Calculated properties

optB88-vdW//r2SCAN+rVV10 gives a full inhibitor layer of butanethiol (bound by BuSH → C4H9S* + ½ H2) on clean ruthenium (0001) surface (1.57 nm² supercell, coverage of 5.7 molecules/nm²) (remark: r2SCAN+rVV10 missed its lab check on layers' densities and losses) a layer-averaged reaction energy per molecule of -2.25 eV and an adsorption reaction energy of the weakest-bound molecule in the layer (negative = exothermic) of -2.07 eV.